Calculated properties

reaction Ru(O)H(g) + e⁻ → RuO⁺(g) + H⁻(g) + e⁻
functional: r²SCAN-D4//ωB97X-D3(BJ)
remark: not checked against measurements; a ground state's spin is unsure
0 K thermochemical limit for the reaction: 11.27 eV

process LaF2(g) + e⁻ → LaF(g) + F⁺(g) + 2e⁻
functional: CCSD(T)//ωB97X-D3(BJ)
remark: not checked against measurements
0 K thermochemical limit for the reaction: 23.88 eV

the gas-phase ion-pair formation e⁻ + GaCp → Ga⁺ + Cp⁻ + e⁻
functional: PBE0-D3(BJ)//ωB97X-D3(BJ)
remark: not checked against measurements
0 K thermochemical limit for the reaction: 7.90 eV

the gas-phase dissociative ionization e⁻ + GeMe3(OH) → GeMe2(OH) + CH3⁺ + 2 e⁻
functional: CCSD(T)//ωB97X-D3(BJ)
remark: not checked against measurements
0 K thermochemical limit for the reaction: 13.27 eV

the gas-phase dissociative ionization e⁻ + YFCl2 → YCl2⁺ + F + 2 e⁻
functional: PBE0-D3(BJ)//ωB97X-D3(BJ)
remark: not checked against measurements
0 K thermochemical limit for the reaction: 13.21 eV

gas-phase dissociative ionization e⁻ + nOctSH → CH3CH2CH2CH2CH2CH2CH2⁺ (rearranged) + CH2SH + 2 e⁻, parent molecule: 1-octanethiol
functional: ωB97M-V//ωB97X-D3(BJ)
remark: not checked against measurements
0 K thermochemical limit for the reaction: 10.26 eV

gas-phase dissociative ionization e⁻ + AuMe(N2) → Au(N2) + CH3⁺ + 2 e⁻
functional: B2GP-PLYP-D3(BJ)//ωB97X-D3(BJ)
remark: not checked against measurements; a ligand is only loosely held, with no true bond
0 K thermochemical limit for the reaction: 12.99 eV

the gas-phase ion-pair formation e⁻ + ZnH(SH) → Zn(SH)⁺ + H⁻ + e⁻
functional: ωB97M-V//ωB97X-D3(BJ)
remark: not checked against measurements
0 K thermochemical limit for the reaction: 10.72 eV

gas-phase dissociative ionization e⁻ + GeMeF3 → GeMeF2 + F⁺ + 2 e⁻
functional: PBE0-D3(BJ)//ωB97X-D3(BJ)
remark: not checked against measurements
0 K thermochemical limit for the reaction: 22.78 eV

the gas-phase dissociative electron attachment e⁻ + SnCl2(NEt2) → SnCl(NEt2) + Cl⁻
functional: B2GP-PLYP-D3(BJ)//ωB97X-D3(BJ)
remark: not checked against measurements
0 K thermochemical limit for the reaction: -1.38 eV

gas-phase dissociative ionization e⁻ + MoCpCl(CO) → MoCp(CO) + Cl⁺ + 2 e⁻
functional: PBE0-D3(BJ)//ωB97X-D3(BJ)
remark: not checked against measurements; a ground state's spin is unsure
0 K thermochemical limit for the reaction: 17.46 eV

gas-phase ion-pair formation e⁻ + GeH3(iBu) → GeH3⁻ + iBu⁺ (rearranged) + e⁻
functional: ωB97M-V//ωB97X-D3(BJ)
remark: not checked against measurements
0 K thermochemical limit for the reaction: 7.91 eV

the gas-phase dissociative ionization e⁻ + GaMe(NEt2) → GaMe⁺ + NEt2 + 2 e⁻
functional: PBE0-D3(BJ)//ωB97X-D3(BJ)
remark: not checked against measurements
0 K thermochemical limit for the reaction: 9.22 eV

the gas-phase dissociative ionization e⁻ + BH3(thf) → BH2(thf)⁺ + H + 2 e⁻, thf: tetrahydrofuran
functional: ωB97M-V//ωB97X-D3(BJ)
remark: not checked against measurements
0 K thermochemical limit for the reaction: 8.94 eV

gas-phase dissociative ionization e⁻ + NEtMe2 → CH3N(CH2)CH2CH3 + H⁺ + 2 e⁻, parent molecule: ethyldimethylamine
functional: B2GP-PLYP-D3(BJ)//ωB97X-D3(BJ)
remark: this method's mean absolute error is over its lab check's limit
0 K thermochemical limit for the reaction: 17.38 eV

the gas-phase dissociative ionization e⁻ + MgMeCl → MgMe⁺ + Cl + 2 e⁻
functional: B2GP-PLYP-D3(BJ)//ωB97X-D3(BJ)
remark: not checked against measurements
0 K thermochemical limit for the reaction: 11.43 eV